| compound | symmetry | system | theory | remark | result |
|---|---|---|---|---|---|
| beta-Si3N4 | - | point defect Si_N, charge +2, spin 1/2, on the N site with 3 Si at a mean 1.73 Å, about C1 symmetry, nucleus: N with 3 Si at 1.68 to 1.75 Å, 3.03 Å from the atom with the most spin | r²SCAN on HSE06 geometries | - | e²Qq/h (¹⁴N) -1.61 MHz; net unpaired spin inside the atomic Voronoi polyhedron 0.095 electrons |
| wurtzite AlN | P63mc | point defect Al_i, charge +2, spin 1/2, about C3v symmetry, nucleus: N with 4 Al at 1.88 to 1.90 Å, 2.71 Å from the atom with the most spin, mean of 3 alike | PBEsol on HSE06 geometries | this charge is never the stable one; the sign means little, as η is near 1 | e²Qq/h (¹⁴N) 0.15 MHz |